First-principles data

According to r2SCAN, MoP2 (I4/mcm) has a volume per atom of 15 Å³/atom.
At the r2SCAN level, Ti2MoSn (Cmcm) shows a volume per atom of 17 Å³/atom.
At the PBEsol, Reuss's bound at 300 K level, Hf3AlN (Cmcm, no. 63) shows a BR (300 K, PBEsol) of 155 GPa. When Hf3AlN (phase not stated) is measured, the bulk modulus is 149 GPa (ceramic).
According to r2SCAN, MgHgCd (Amm2, no. 38) has a solar absorption efficiency of a flat surface of 14 %, a plasmonic quality factor −ε1/ε2 at 300 nm of 3.82, a power reflection coefficient at 300 nm of 85 %, a light transmittance τv of a layer of thickness 10 nm under daylight illumination of 17 %, a 300 nm reflectivity contrast between light polarizations of 1 points and an Ep,mid/Ep,max of the three principal plasma energies of 0.91.
According to r2SCAN, Rb2PoO3 (P21/c, no. 14) has a net spin moment of 0.0 μ_B/atom.
According to r2SCAN, Hg3Se (P4/mmm, no. 123) (wavelength: 633, thickness: 10) has a chroma C* of 3, a solar absorption efficiency of a flat surface of 42 %, a visible light transmittance of a 10 nm thick film of 28 % and a photon-energy span of the hyperbolic band of 0.51 eV.
At the r2SCAN level, Ti2CN (Fd-3m) shows a formation energy per atom of -1.5 eV/atom.
According to r2SCAN+rVV10, Pd3Sc2Te3 (Imm2, no. 44) has a mass density of 7.04 g/cm3, an E_hull (compound itself excluded from the hull) of 5 meV atom⁻¹ and an atomisation energy per atom of 4.65 eV/atom.
According to r2SCAN, CeTh2O4Se2 (I4/mmm) has a calculated band-gap energy of 0.1 eV.
According to r2SCAN, AuScGeTe3 (R3m, no. 160) has an electronic dielectric constant of 23.59.
According to r2SCAN, Ca3B2N4 (Pm-3m, no. 221) has a volume per atom of 14 Å³/atom.
According to phonons alone in r2SCAN, at 300 K, ordered Zr0.5Ti1.5As (I4/mmm, no. 139) has an electron MFP at room temperature from r²SCAN of 6.2 nm.